First-principles data

## Si4GeC3 in P-43m, neutral Si vacancy, 32-atom cell, from the pure elements
GGA-PBEsol results
remark: doubtful
formation energy: 1.4 eV

## NiAs-type NiSb, (112̄0) surface plane, d_slab = 7.8 Å
GGA-PBE results
work function: 4.5 eV

## PtS₂ in P3̄m1, freestanding sheet, 1L
HSE results
electron affinity: 4.3 eV

## ordered Mg₀.₂Cd₀.₂Zn₀.₆O in R3m
GGA-PBE results
lattice constant a: 3.324 Å
lattice constant c: 41.31 Å

## lonsdaleite (C) in P63/mmc, (0001) surface, 6.2 Å film, hydrogen-capped
GGA-PBE results
electron affinity: 1.0 eV

## ordered Zn₀.₅Cd₀.₅Te in I4̄2d, neutral tellurium interstitial (Teᵢ), vs. pure elements, 32 atoms/cell
MACE-MPA-0 (machine-learned potential) results
formation energy: 2.0 eV

## AgAu₃ in C2/m, neutral oxygen in an interstitial position (Oᵢ), 36-atom cell, Au-rich growth conditions
GGA-PBEsol results
formation energy: 1.6 eV

## antifluorite SnMg₂ in Fm3̄m, (110) surface plane, d_slab = 7.1 Å
GGA-PBEsol results
mean distance to the nearest neighbour: 2.892 Å
distance between the film's outermost nuclei: 5.192 Å
shortest distance between two atoms: 2.855 Å

## HgMg₂SeTe₂ in I4̄m2, mercury-site copper (CuHg), site fraction 1/5
PET-OMAD-S (machine-learned potential) results
substitution energy: 0.4 eV

## β-Zn₂BaAs₂
AM05 results
formation energy: -0.7 eV per atom

## cubic TaC
LDA results
density of states within about 0.2 eV of the Fermi level: 0.305 states/eV per atom
mean Fermi velocity: 9.758 10⁵ m/s

## WNbS₂Se₂ in P6̄m2, neutral selenium vacancy (VSe), supercell of 24 atoms
PBE+D3(BJ) results
density of states within about 0.4 eV of the Fermi level: 0.381 states/eV per atom